Computed values

otherwise H-covered Si(110), band of the Si-Si stretch of SiH3 bonded to Si (mixed with the Ge-Si stretch of SiH2 bonded to Ge and Si; one mode per cell) at the reacting site after the step Si2H6(g) → Si2H5* + H* (at two bonded surface atoms (bare Si and bare Ge)), 1.3 nm² cell by r2SCAN+rVV10 (remark: not checked against measurements; the product may have lower forms) => IR band intensity per simulation cell (electric field along the surface normal) 0.9 km/mol